Q: What does B3LYP-D4/C-PCM give for the first transition state in the aqueous cleavage of the Si-H bond of Si(SiH3)3-H (a cluster model of silicon) by OH⁻ (6 further explicit waters, etchant at 1 mol/L, associative path; at this point: Si-O forms)?
A: The Si-H distance (bond to the leaving group) is 1.544 Å, the magnitude of the imaginary frequency is 112 cm-1, the Si-O distance (forming bond) is 2.320 Å and the angle between the forming bond and the bond to the leaving group is 178 degrees.

Q: What does ωB97X-D3(BJ) give for the transition state of the gas-phase protolysis SiH(N(CH3)2)3 + CH3SH → Si(N(CH3)2)3(SCH3) + H2 (singlet PES)?
A: The Si-H distance (breaking bond) is 1.78 Å, the Si-H Mayer bond order (breaking bond) is 0.37, the H-S distance (breaking bond) is 1.72 Å, the H-S Mayer bond order (breaking bond) is 0.33, the Si-S distance (forming bond) is 2.54 Å and the Si-S Mayer bond order (forming bond) is 0.66.

Task: estimate the B3LYP-D4/C-PCM result for the transition state in the aqueous oxidation of the Si-H bond of SiH(CH3)2-H (a cluster model of hydrogen-rich SiC or SiCO) by HO2⁻ (3 further explicit waters, etchant at 1 mol/L, one-step oxidation; at this point: Si-O forms, H-O forms, Si-H breaks, O-O breaks and H transfer).
Answer: Si-H distance (bond to the leaving group) 1.639 Å, magnitude of the imaginary frequency 602 cm-1, Si-O distance (forming bond) 1.763 Å and angle between the forming bond and the bond to the leaving group 62 degrees

Q: What does ωB97X-D3(BJ) give for the gas-phase abstraction SiH(CH3)3 + CF3 → Si(CH3)3 + CHF3?
A: The Si-H distance (reacting bond in the first reactant) is 1.49 Å, the Si-H Mayer bond order (reacting bond in the first reactant) is 0.94 and the Hirshfeld charge on the Si in the first reactant is 0.36 e.

Task: estimate the B3LYP-D4/C-PCM result for the second transition state in the aqueous cleavage of the Si-H bond of Si(SiH3)F2-H (a cluster model of silicon) by acid hydrolysis with H3O⁺ (3 further explicit waters, etchant at 1 mol/L, associative path; at this point: H transfer).
Answer: Si-H distance (bond to the leaving group) 1.477 Å and magnitude of the imaginary frequency 178 cm-1

Q: What does B3LYP-D4/C-PCM give for the first transition state in the aqueous oxidation of the Si-H bond of SiH(SiH3)2-H (a cluster model of silicon) by H2O2 (6 further explicit waters, etchant at 1 mol/L, multistep oxidation; at this point: Si-O forms)?
A: The Si-H distance (bond to the leaving group) is 1.535 Å, the magnitude of the imaginary frequency is 67 cm-1, the Si-O distance (forming bond) is 2.220 Å and the angle between the forming bond and the bond to the leaving group is 174 degrees.

Task: estimate the ωB97X-D3(BJ) result for the gas-phase abstraction SiH(N(CH3)2)3 + CH3 → Si(N(CH3)2)3 + CH4.
Answer: Si-H distance (reacting bond in the first reactant) 1.49 Å, Si-H Mayer bond order (reacting bond in the first reactant) 0.97 and Hirshfeld charge on the Si in the first reactant 0.41 e